Computed values

Formula & Space group & System & Theory & Remark & Electron effective mass [m_e] \\
\hline
InAl4Sb5 & Cm & - & r²SCAN & doubtful & 0.23 \\
GeBi$_{2}$Sb$_{2}$I$_{2}$ & R$\bar{3}$m & biaxially strained by -0.8% in the (0001) plane & rev-vdW-DF2 & - & 0.09 \\
W$_{2}$S$_{3}$Se & - & two-dimensional crystal & LDA & doubtful & 0.43 \\
lithium formate monohydrate (LiCH$_{3}$O$_{3}$) & - & - & PBE+D3(BJ) & - & 3.18 \\